HSE06 run on Li2ZnBr4 (space group I-4) finished: E_f = -1.5 eV atom⁻¹
PBEsol run on Sc2Ni2Pb intermetallic (space group Immm) finished: E_f = -0.4 eV atom⁻¹
r2SCAN run on ScAlWO6 (scandium aluminum tungsten oxide) (space group P312) finished: E_f = -3.0 eV atom⁻¹
r2SCAN+D3(BJ) run on Mo1 S1 Se3 V1 (space group P3m1) finished: E_f = -0.9 eV atom⁻¹
PBEsol+SOC run on Sc2TiN3 (scandium titanium nitride) (space group P-3m1) (remark: doubtful: it includes the strain energy of another functional's geometry) finished: E_f = -2.1 eV atom⁻¹
PBEsol+D3(BJ) run on LuCuO2 (lutetium copper oxide) (space group P6_3/mmc) (remark: doubtful: it includes the strain energy of another functional's geometry) finished: E_f = -2.3 eV atom⁻¹
vdW-DF-cx run on Rh2CuGa intermetallic (space group Fm-3m) (remark: doubtful: it includes the strain energy of another functional's geometry) finished: E_f = -0.4 eV atom⁻¹
r2SCAN run on NbPd2 intermetallic (space group Immm) finished: E_f = -0.4 eV atom⁻¹